Simulation summary

We ran r²SCAN on an O atom (bonded to 1 In and 2 Ga; 3.07 Å from the defect) at interstitial H (charge -1; as H on metal; nearest metals In at 1.8 Å, In at 1.9 Å, Zn at 2.6 Å, Ga at 2.8 Å and In at 3.4 Å) in low-density a-InGaZnO4 model with ρ = 5.24 g·cm⁻³ (remark: such values missed their lab check; a learned potential made the glass; usually not the lowest form at this charge; includes a lasting rearrangement of the glass; the sign means little, as η is near 1) and found that its ¹⁷O quadrupole coupling constant (C_Q) is -4.95 MHz and its electric-field-gradient (EFG) asymmetry η is 0.95.

When an O atom (bonded to 1 In, 1 Ga and 1 Zn; 2.87 Å from the defect) at an O vacancy holding one H (charge -1; as H on metal; the missing O was bonded to 1 In, 1 Ga and 1 Zn; nearest metals Ga at 1.8 Å, Zn at 2.1 Å, In at 2.7 Å, In at 3.0 Å and Zn at 3.0 Å) in a-In–Ga–Zn–O with cation ratio In:Ga:Zn = 5:1:6 is calculated with LAK on r2SCAN geometries (remark: such values missed their lab check; a learned potential made the glass; it may ionize in a larger cell; metals trap two of the electrons, and in HSE06 such forms are almost never as stable as charge +1; includes a lasting rearrangement of the glass; the sign means little, as η is near 1), the ¹⁷O quadrupole coupling constant (C_Q) is -4.01 MHz.

We ran HSE06 on r2SCAN geometries on an O atom (bonded to 1 Ga and 3 Zn at 1.89 to 2.05 Å) in amorphous Ga-Zn oxide (Ga:Zn = 1:1) (defect-free, quenched sample 1) (remark: such values missed their lab check; a learned potential made the glass) and found that its ¹⁷O quadrupole coupling constant (C_Q) is 2.56 MHz.

When an O atom (bonded to 1 In and 2 Ga; 3.93 Å from the defect) at an O vacancy holding one H (charge -1; as H on metal; the missing O was bonded to 1 In and 2 Ga; nearest metals Ga at 1.9 Å, In at 2.0 Å, Ga at 2.4 Å, Ga at 3.4 Å and Ga at 3.6 Å) in amorphous ternary oxide containing indium and gallium in a mole ratio of 1 to 5 is calculated with LAK on r2SCAN geometries (remark: such values missed their lab check; a learned potential made the glass; metals trap two of the electrons, and in HSE06 such forms are almost never as stable as charge +1), the ¹⁷O quadrupole coupling constant (C_Q) is 4.27 MHz.

When an O atom (neighbours Ga at 1.82 Å (which has 4 O), In at 2.08 Å (5 O), In at 2.23 Å (6 O); 3.39 Å from the defect) at an O vacancy (charge 0; the missing O was bonded to 3 In and 1 Zn; nearest metals Zn at 1.7 Å, In at 1.8 Å, In at 2.2 Å, In at 2.6 Å and Zn at 3.5 Å) in a-In–Ga–Zn–O with cation ratio In:Ga:Zn = 2:1:1 is calculated with r²SCAN (remark: such values missed their lab check; a learned potential made the glass), the ¹⁷O quadrupole coupling constant (C_Q) is 4.06 MHz and the electric-field-gradient (EFG) asymmetry η is 0.63.

When an O atom (neighbours Zn at 1.90 Å (which has 4 O), In at 2.13 Å (6 O), In at 2.15 Å (5 O); 3.86 Å from the defect) at an O vacancy holding one H (charge -1; as H on metal; the missing O was bonded to 3 In and 1 Ga; nearest metals Ga at 1.6 Å, In at 2.2 Å, In at 2.4 Å, In at 2.5 Å and Ga at 3.4 Å) in a-In–Ga–Zn–O with cation ratio In:Ga:Zn = 2:1:2 is calculated with HSE06 on r2SCAN geometries (remark: such values missed their lab check; a learned potential made the glass; it may ionize in a larger cell; metals trap two of the electrons, and in HSE06 such forms are almost never as stable as charge +1; includes a lasting rearrangement of the glass), the ¹⁷O quadrupole coupling constant (C_Q) is 4.83 MHz and the electric-field-gradient (EFG) asymmetry η is 0.34.

When an O atom (bonded to 3 Ga; 2.57 Å from the defect) at an O vacancy (charge 0; the missing O was bonded to 3 Ga; nearest metals Ga at 1.2 Å, Ga at 1.9 Å, Ga at 2.5 Å, Ga at 3.3 Å and Ga at 3.4 Å) in amorphous Ga2O3 (a-Ga2O3) is calculated with LAK on r2SCAN geometries (remark: such values missed their lab check; a learned potential made the glass; includes a lasting rearrangement of the glass), the ¹⁷O quadrupole coupling constant (C_Q) is -5.76 MHz.

We ran LAK on r2SCAN geometries on an O atom (bonded to 2 In and 2 Zn at 1.97 to 2.18 Å) in a-In–Ga–Zn–O with cation ratio In:Ga:Zn = 4:2:3 (defect-free, melt-quenched sample 6) (remark: such values missed their lab check; a learned potential made the glass) and found that its ¹⁷O quadrupole coupling constant (C_Q) is 2.13 MHz.